Simulation summary

tetragonal SrTiSb in I4/mmm, no. 139, +1% biaxial strain in the (110) plane by DFT (PBEsol) (remark: without LO-TO splitting) → highest-frequency Γ mode without LO–TO splitting 222 1/cm
CsNO2 in Imm2 by MACE-MPA-0 (machine-learned potential) (remark: doubtful: it relaxed to a cell whose proportions differ from the given one's by over 8%; without LO-TO splitting) → highest-frequency Γ mode without LO–TO splitting 1281 1/cm
hexagonal Zr3CuPd2Al3 in P-62m, no. 189 by DFT (PBEsol) (remark: without LO-TO splitting) → highest-frequency Γ mode without LO–TO splitting 292 1/cm
CrB-type NbB, +4.5% biaxial strain in the (010) plane by PET-OMat-S (machine-learned potential) (remark: without LO-TO splitting) → highest-frequency Γ mode without LO–TO splitting 526 1/cm
BaYSe2F in P4/mmm by BEEF-vdW (remark: without LO-TO splitting) → highest-frequency Γ mode without LO–TO splitting 391 1/cm
1T-HfSe2 in P-3m1, -1% uniaxial strain along [0001] by rev-vdW-DF2 (remark: without LO-TO splitting) → highest-frequency Γ mode without LO–TO splitting 215 1/cm
rhombohedral AuRhO2 in R-3m, no. 166 by DFT (PBEsol) (remark: doubtful: two programs disagree under PBEsol; without LO-TO splitting) → highest-frequency Γ mode without LO–TO splitting 636 1/cm
rhombohedral SrAg4P2 in R-3m, no. 166 by HSE06 hybrid DFT (remark: without LO-TO splitting) → highest-frequency Γ mode without LO–TO splitting 236 1/cm